DFT results

According to r2SCAN, SrHfO3 in R-3 has a constant-volume specific heat (Cv, 298 K) of 0.319 J g⁻¹ K⁻¹.

According to r2SCAN, RhScBa₃O₆ in R3̄c has a constant-volume specific heat (Cv, 298 K) of 0.349 J g⁻¹ K⁻¹.